1. YSc2ZrN4 (R3m): DFT-PBEsol ratio of the largest to the smallest principal resistivity 1.54, lowest principal resistivity ρ_min at 300 K (phonon scattering only) 16.77 μΩ-cm, line resistivity at 8 nm linewidth and 300 K (square cross-section) 36.6 μΩ-cm
2. ScAu4 (I4/m, No. 87): DFT-PBEsol ratio of the largest to the smallest principal resistivity 1.04, lowest principal resistivity ρ_min at 300 K (phonon scattering only) 9.43 μΩ-cm, line resistivity at 8 nm linewidth and 300 K (square cross-section) 25.6 μΩ-cm
3. Rh3Sb (Pm-3m, No. 221): DFT-PBEsol ratio of the largest to the smallest principal resistivity 1.00, lowest principal resistivity ρ_min at 300 K (phonon scattering only) 19.18 μΩ-cm, line resistivity at 8 nm linewidth and 300 K (square cross-section) 40.0 μΩ-cm, electron momentum relaxation time at 300 K (Drude model) 20.0 fs, ħω_p (PBEsol) 3.57 eV, electron-phonon resistivity at 77 K in the Ziman approximation 2.72 μΩ-cm
4. Li3Tl (Fm-3m, No. 225): DFT-PBEsol ratio of the largest to the smallest principal resistivity 1.00, lowest principal resistivity ρ_min at 300 K (phonon scattering only) 15.01 μΩ-cm, line resistivity at 8 nm linewidth and 300 K (square cross-section) 26.9 μΩ-cm, electron momentum relaxation time at 300 K (Drude model) 7.5 fs, ħω_p (PBEsol) 6.61 eV, electron-phonon resistivity at 77 K in the Ziman approximation 2.70 μΩ-cm
5. Li2IrGa (F-43m): DFT-PBEsol ratio of the largest to the smallest principal resistivity 1.00, lowest principal resistivity ρ_min at 300 K (phonon scattering only) 6.75 μΩ-cm, line resistivity at 8 nm linewidth and 300 K (square cross-section) 21.3 μΩ-cm, electron momentum relaxation time at 300 K (Drude model) 16.7 fs, ħω_p (PBEsol) 6.59 eV, electron-phonon resistivity at 77 K in the Ziman approximation 1.10 μΩ-cm
6. Lu2AsBr2 (P-3m1): DFT-PBEsol ratio of the largest to the smallest principal resistivity 54.20, lowest principal resistivity ρ_min at 300 K (phonon scattering only) 20.00 μΩ-cm, line resistivity at 8 nm linewidth and 300 K (square cross-section) 34.8 μΩ-cm, electron momentum relaxation time at 300 K (Drude model) 13.6 fs, ħω_p (PBEsol) 3.47 eV, electron-phonon resistivity at 77 K in the Ziman approximation 5.72 μΩ-cm
7. ThSi2-type BaGe2: DFT-PBEsol ratio of the largest to the smallest principal resistivity 1.77, lowest principal resistivity ρ_min at 300 K (phonon scattering only) 92.19 μΩ-cm, line resistivity at 8 nm linewidth and 300 K (square cross-section) 115.0 μΩ-cm, electron momentum relaxation time at 300 K (Drude model) 5.9 fs, ħω_p (PBEsol) 2.78 eV, electron-phonon resistivity at 77 K in the Ziman approximation 22.46 μΩ-cm
8. LuCo2B2 (I4/mmm, No. 139): DFT-PBEsol ratio of the largest to the smallest principal resistivity 1.45, lowest principal resistivity ρ_min at 300 K (phonon scattering only) 9.77 μΩ-cm, line resistivity at 8 nm linewidth and 300 K (square cross-section) 19.5 μΩ-cm